Formula; Symmetry; Method; Result
orthorhombic La3Pt4Zn4; #71; LDA; electronic density of states near the Fermi level (within about 0.4 eV) 0.510 states/eV per atom
tetragonal Pt4AuCu; #123; vdW-DF3-opt2; electronic density of states near the Fermi level (within about 0.2 eV) 1.249 states/eV per atom